ordered Hf0.875Zr0.125O2 [P-1]
functional: r²SCAN+rVV10
net spin moment: 0.0 μB/atom

NiTeO4 [P21/c]
functional: r²SCAN+U+rVV10
maximum local magnetic moment: 1.71 μB
μ_0M_s: 0.00 T
energy of the lowest non-ferromagnetic order relative to the ferromagnetic state: -17 meV per magnetic atom

(011)-oriented K2B4O5(OH)4·H2O surface [P-1]
functional: r2SCAN
E_surf: 0.2 J/m2

CuIn2AsS2 [I-4m2]
functional: HSE06 with spin-orbit coupling where it matters, averaged at 300 K, over all directions
average hole effective mass (HSE06): 0.88 m_e